Q: What does HSE06 give for the neutral V_In defect (site 2 of 4) in In8Ag4Eu (space group C2/m) (26-atom cell)?
A: The mean density of states in a window of roughly ±0.4 eV centred on EF is 0.293 states/eV per atom, the spin polarization ratio near the Fermi energy is 0.49 %, the net magnetic moment of the simulation cell (spin only) is 14.19 μB and the highest spin moment of any atom is 7.016 μB.

Q: What does PBEsol give for the Ni_Pt defect (next to 3 Co, 3 Cu and 6 Pt) in Cu3Pt2Co2 (space group R3m) (12.5% Ni)?
A: The mean density of states in a window of roughly ±0.4 eV centred on EF is 0.884 states/eV per atom, the spin polarization ratio near the Fermi energy is -55.63 %, the net magnetic moment of the simulation cell (spin only) is 14.12 μB and the highest spin moment of any atom is 1.736 μB.

Task: estimate the r2SCAN+SOC result for the Pd_Ru defect in modified-fluorite RuO2 (1 in 8).
Answer: mean density of states in a window of roughly ±0.4 eV centred on EF 0.478 states/eV per atom

Q: What does HSE06 give for Sn2AgGeAs4 (space group I-42m)?
A: The mean density of states in a window of roughly ±0.4 eV centred on EF is 0.293 states/eV per atom.

Q: What does PBEsol give for the neutral V_Pd defect (next to 2 Ge and 10 Pd) in Pd8Ge (space group I4/mmm) (27-atom cell)?
A: The mean density of states in a window of roughly ±0.4 eV centred on EF is 1.025 states/eV per atom.

Q: What does HSE06 give for the neutral V_Cu defect in CuPtNb (space group P-6m2) (36-atom cell)?
A: The mean density of states in a window of roughly ±0.4 eV centred on EF is 0.499 states/eV per atom.

Q: What does HSE12s give for the Zn_Ga defect (site 2 of 3) in Ga4Ni3RuY2 (space group P-4m2) (1 in 16) (remark: doubtful: the cell isn't fully relaxed)?
A: The mean density of states in a window of roughly ±0.4 eV centred on EF is 0.413 states/eV per atom.

Q: What does HSE12 give for the neutral Pd_Ni defect in ZnNiPdSr (space group R3m) (32-atom cell)?
A: The mean density of states in a window of roughly ±0.4 eV centred on EF is 0.293 states/eV per atom.

Q: What does HSE06 give for the neutral V_Si defect (5-fold site) in GaIr4La2Si3 (space group P-4m2) (30-atom cell)?
A: The mean density of states in a window of roughly ±0.4 eV centred on EF is 0.361 states/eV per atom.

Task: estimate the HSE06 result for Sc6As2Te3Se (space group C2/m).
Answer: mean density of states in a window of roughly ±0.4 eV centred on EF 0.388 states/eV per atom

Q: What does HSE06 give for Ti5Nb2C6N (space group P1)?
A: The mean density of states in a window of roughly ±0.4 eV centred on EF is 0.221 states/eV per atom.

Task: estimate the MS-B86bl result for Se substituting for Te (3-fold site) in Cr4VTe8 (space group P-3m1) (1 in 16).
Answer: mean density of states in a window of roughly ±0.4 eV centred on EF 0.420 states/eV per atom, spin polarization ratio near the Fermi energy 60.53 %, net magnetic moment of the simulation cell (spin only) 26.88 μB and highest spin moment of any atom 3.291 μB

Task: estimate the vdW-DF2 result for the neutral V_Pt defect (site 1 of 5) in Pt14FeTa (space group P4/mmm) (32-atom cell).
Answer: mean density of states in a window of roughly ±0.4 eV centred on EF 1.058 states/eV per atom, spin polarization ratio near the Fermi energy -7.26 %, net magnetic moment of the simulation cell (spin only) 8.768 μB and highest spin moment of any atom 3.132 μB

Task: estimate the PBEsol result for Ga7Cu2Y3 (space group R-3m).
Answer: mean density of states in a window of roughly ±0.4 eV centred on EF 0.341 states/eV per atom

Q: What does HSE06 give for the K_La defect (7-fold site) in Pb4Ni3La4 (space group R3) (1 in 12)?
A: The mean density of states in a window of roughly ±0.4 eV centred on EF is 0.473 states/eV per atom.

Task: estimate the AM05 result for Sn2YCa (space group P4/mmm).
Answer: mean density of states in a window of roughly ±0.4 eV centred on EF 0.595 states/eV per atom

Q: What does r2SCAN give for the Ga_Cu defect (site 2 of 2) in famatinite Cu3SbS4 (space group I-42m) (1 in 12)?
A: The mean density of states in a window of roughly ±0.4 eV centred on EF is 0.345 states/eV per atom.

Q: What does rev-vdW-DF2 give for the Sn_Bi defect in BiPb3Pt (space group P42/mnm) (1 in 8)?
A: The mean density of states in a window of roughly ±0.4 eV centred on EF is 0.458 states/eV per atom.

Q: What does PBEsol give for the Pd_Ni defect in ZnNiRhSc (space group F-43m) (1 in 8)?
A: The mean density of states in a window of roughly ±0.4 eV centred on EF is 0.464 states/eV per atom.

Q: What does HSE06 give for the neutral V_Pd defect (13-fold site) in ordered PdGa0.25Al0.75 (space group R3) (32-atom cell)?
A: The mean density of states in a window of roughly ±0.4 eV centred on EF is 0.248 states/eV per atom.

Q: What does PBEsol give for AlMg3B8 (space group P6/mmm)?
A: The mean density of states in a window of roughly ±0.4 eV centred on EF is 0.190 states/eV per atom.

Q: What does PBEsol give for the Cl_B defect in CrB-type TaB (25% Cl) (remark: doubtful: it relaxed to a cell whose proportions differ from the given one's by over 8%)?
A: The mean density of states in a window of roughly ±0.4 eV centred on EF is 0.402 states/eV per atom.

Q: What does PBEsol give for Co4Mn2VTa (space group P4/mmm)?
A: The mean density of states in a window of roughly ±0.4 eV centred on EF is 0.833 states/eV per atom, the spin polarization ratio near the Fermi energy is 23.06 %, the highest spin moment of any atom is 3.135 μB and the excess enthalpy over a mechanical mixture of Fm-3m TaMnCo2 and Fm-3m VMnCo2 is 5.127 meV per atom.

Q: What does PBEsol give for the neutral N_i defect in FeHf6Ge2 (space group P31m) (27-atom cell)?
A: The mean density of states in a window of roughly ±0.4 eV centred on EF is 0.794 states/eV per atom.